Calculated properties

formula & symmetry & functional & remark & energy of formation [eV per atom] \\
\hline
Mg2PbSnSe4 & Pmm2 & r²SCAN & - & -0.95 \\
ZrTiBa$_{2}$O$_{6}$ & Amm2 & HSE06 & - & -3.38 \\
GaLa$_{4}$PS$_{2}$ & P2/m & LDA & - & -1.67 \\
SnHgSe$_{2}$ & P4/mmm & PBEsol & - & -0.29 \\
Au$_{5}$La & P6/mmm & PET-OMat-S (machine-learned potential) & - & -0.48 \\
SnPbCd2SeTe3 & Pm & HSE06 & - & -0.45 \\
CaPt3P & I4mm & PBEsol & - & -0.87 \\
Cd$_{5}$Pt & P$\bar{6}$m2 & PET-OMat-S (machine-learned potential) & - & -0.05 \\
Ru$_{2}$TaZr & P4/mmm & HSE06 & - & -0.66 \\
BeHg4Se5 & I-4 & r2SCAN+D3(BJ) & doubtful: it includes the strain energy of another functional's geometry & -0.35 \\
CoAgS$_{2}$ & C2/m & SCAN & doubtful: it includes the strain energy of another functional's geometry & -0.47 \\
ReZrSi & P$\bar{6}$2m & r²SCAN & - & -0.84 \\
NaK$_{2}$As & F$\bar{4}$3m & WC & - & -0.32 \\
Li2Tl2STe2Se & C2 & LDA & doubtful: it includes the strain energy of another functional's geometry & -0.52 \\
LaRhAl4Si2 & P4/mmm & SG4 & - & -0.66 \\
Sc$_{2}$LaBr$_{3}$At$_{6}$ & Cm & BEEF-vdW & - & -1.43 \\
YAsO$_{3}$ & R3m & HSE06 & - & -2.55 \\
GaSnInF$_{6}$ & P3 & r2SCAN+rVV10 & doubtful & -2.49 \\
NbCuAl & P63/mmc & MACE-MPA-0 (machine-learned potential) & - & -0.18 \\
ZnPb$_{4}$S$_{4}$Se & R3m & LDA & - & -0.56 \\
In2PSb & R3m & LDA & - & -0.11 \\
HgZn4S5 & I-4 & LDA & doubtful: it includes the strain energy of another functional's geometry & -0.77 \\
ZnBaS$_{2}$O$_{8}$ & R$\bar{3}$ & r2SCAN+D4 & - & -2.06 \\
Sc$_{2}$AsTe & R$\bar{3}$m & TM & - & -1.38 \\